1. diamond cubic elemental silicon, (Oᵢ–S(Si)) defect complex, charge +1, spin 1/2, about C1 symmetry, nucleus: S with 3 Si at 2.26 to 2.36 Å, part of the defect, 2.93 Å from the atom with the most spin: HSE06 (remark: the isotropic part lacks core polarization) principal ³³S hyperfine value (smallest in size) 131 MHz, principal ³³S hyperfine value (middle in size) 132 MHz, principal ³³S hyperfine value (largest in size) 136 MHz
2. bixbyite indium sesquioxide (Ia3̄, No. 206), S(O) center, charge +1, spin 1/2, about C1 symmetry, nucleus: S with 4 In at 2.36 to 2.81 Å and 1 O at 2.38 Å, part of the defect and with the most spin: HSE06 (remark: this charge is never the stable one; the isotropic part lacks core polarization) principal ³³S hyperfine value (smallest in size) 24.5 MHz, principal ³³S hyperfine value (middle in size) 24.9 MHz, principal ³³S hyperfine value (largest in size) 157 MHz